When V5Mo4 (space group I4/mmm) is calculated with optPBE-vdW (remark: doubtful: it includes the strain energy of another functional's geometry), the energy of formation is -0.1 eV/atom.

When Y₆Bi₅Te (space group C2/m) is calculated with DFT (LDA) (remark: doubtful: it includes the strain energy of another functional's geometry), the energy of formation is -1.1 eV/atom.

When V₃AlN (space group Cmcm) is calculated with DFT-HSE06, the energy of formation is -0.7 eV/atom.

We ran DFT-r2SCAN on Nb₃Mo₂CrC₅N (space group Cm) (remark: not the ground state; doubtful: it includes the strain energy of another functional's geometry) and found that its energy of formation is -0.2 eV/atom.

When BaAl₂Ti₂O₈ (space group P-3) is calculated with DFT-r2SCAN, the energy of formation is -3.3 eV/atom.

When Fe₂Co₅NiPd₄ (space group Cm) is calculated with PET-OMat-S (machine-learned potential), the energy of formation is 0.0 eV/atom.

We ran DFT-PBEsol on Hg₄PoTe₃ (space group Pm-3m) and found that its energy of formation is -0.1 eV/atom.

When a sheet of Hf3ZrSe6Te2 (space group Cm) (1 layer) is calculated with r2SCAN+D3(BJ), the energy of formation is -1.3 eV/atom.

When BaZrP₂ (space group R-3m) is calculated with r2SCAN+SOC (remark: doubtful: it includes the strain energy of another functional's geometry), the energy of formation is -1.4 eV/atom.

When CdHg₂Se₃ (space group Cc) is calculated with DFT-r2SCAN, the energy of formation is -0.4 eV/atom.

We ran DFT-r2SCAN on La₆NiSn₂ (space group Fm-3m) and found that its energy of formation is -0.5 eV/atom.

We ran MS1 on SrScP (space group P4/nmm) (remark: doubtful: it includes the strain energy of another functional's geometry) and found that its energy of formation is -1.0 eV/atom.